Compound, Space group, Case, Method, Computed band gap E_g [eV]
AuCo2Zr3, "P4/mmm, #123", -, HSE06, 0.0
HfZrMoZn, F-43m, -, PBEsol+DMFT, 0.0
V5Ti, -, "(110) thin film, roughly 14 Å in thickness, corresponding to a {211} face of the cubic parent", HSE06, 0.0
BaIrGa2, R-3m, "(10-10) surface, 12.3 Å film", LDA, 0.0